Computed values

Compound	Case	Theory	Remark	Core-level Ru 3d5/2 binding-energy shift (relative to the substrate's own line) [eV]	Initial-state part of the Ru 3d5/2 shift (relative to the substrate's own line) [eV]	Final-state (screening) part of the Ru 3d5/2 shift (relative to the substrate's own line) [eV]
clean RuAl(110) slab	surface Ru atom (bonded to 6 Al and 4 Ru, and to C of the adsorbate; 0.1 Å above the adsorbate-free surface's top heavy atom) beside reacted GaMe3 (split into CH3Ga (on Ru), CH3 (on Ru) and CH3 (on Al and Ru)), coverage 1.00 per nm²	r2SCAN ΔSCF on r2SCAN+rVV10 geometries	its lab check passed, but had no case like this; other products may be lower	0.13	0.22	-0.09